Computed values

Cd5MgS3Te3 [Cm, no. 8] | MACE-MPA-0 (machine-learned potential) | formation energy -0.64 eV/atom
Hf5Os4Co [P4/mmm, no. 123] | MACE-MPA-0 (machine-learned potential) | volume 16.9 Å³/atom
CaBiTe2Br [C2/m, no. 12] | MACE-MPA-0 (machine-learned potential) (remark: without LO-TO splitting) | highest zone-center phonon 208 cm-1
AgIn2BiSe2 [I-4m2, no. 119] | LDA (remark: doubtful: it includes the strain energy of another functional's geometry) | formation energy -0.15 eV/atom
Ir3Si [I4/mcm] | r2SCAN | lattice constant a 5.254 Å | lattice constant c 7.994 Å | density 18.20 g/cm³ | mean distance to the nearest neighbour 2.472 Å | shortest distance from Ir to its first shell of neighbours 2.421 Å | longest distance from Ir to its first shell of neighbours 3.084 Å [experimental value: a = 5.22, c = 7.95 Å (U3Si type), density = 18.52 g/cm³ (SeTl type)]
MnRhNiIn [Pmmm] | PBEsol | orbital moment of the most magnetic element 0.017 μB | shear modulus (Hill average) 69.30 GPa | Young's modulus (Hill average) 182.6 GPa | Poisson's ratio (Hill average) 0.317 | longitudinal speed of sound in a polycrystal 5.171 km/s | transverse speed of sound in a polycrystal 2.675 km/s
Ca2PdCuP2 [P-6m2, no. 187], ε_biax = +2% in the (0001) plane | HSE06 | calculated band gap 0.00 eV
NaLi2IrH6 [P-3m1] | PBEsol (remark: doubtful: two programs disagree under PBEsol) | hole mass (harmonic mean over directions) 1.832 m_e
Hg3S2Te [P63mc, no. 186] | PBEsol | elastic constant C44 10.59 GPa | Poisson's ratio (Hill average) 0.383 | longitudinal speed of sound in a polycrystal 2.965 km/s | transverse speed of sound in a polycrystal 1.292 km/s | elastic Debye temperature 142.4 K
ScAuSn [Pnma, no. 62] | OFR2 | formation energy -0.63 eV/atom
Ba3CaTa4Ir4 [I4mm, no. 107], +2.4% uniaxial strain parallel to [100] | PET-OMat-S (machine-learned potential) | volume 27.7 Å³/atom
C5H5FIN [P21/m, no. 11], at 4.5 GPa | HSE06+D3 | longest distance from C to its first shell of neighbours 1.363 Å | change in volume -23.15 %
Cu2Ga2Sn [P-3m1] | HSE12 | density of states within about 0.2 eV of the Fermi level 0.251 states/eV per atom
Sc2In3YSb6 [P3m1] | SCAN | density of states within about 0.4 eV of the Fermi level 0.445 states/eV per atom
NiAu2InBi [P3m1] | HISS | calculated band gap 0.00 eV
MgZn4STe4 [I-4m2, no. 119], +1.5% uniaxial strain parallel to [110] | LDA | calculated band gap 1.20 eV